Calculated properties

At the PBEsol on r2SCAN+rVV10 geometries level, perovskite BaZrO3 with 1 Sc for Zr and 1 interstitial H in 8 formula units (lowest arrangement found, stress-free, space group Pm, pseudocubic axes a ≤ b ≤ c) (remark: not checked against measurements) shows an average scandium Born charge along a of 4.55 e, an average Born effective charge of Sc along the b axis of 3.95 e, an average Born effective charge of Sc along the c axis of 4.74 e, an average oxygen Born charge along a of -2.89 e, an average Born effective charge of O along the b axis of -2.83 e and an average Born effective charge of O along the c axis of -2.89 e.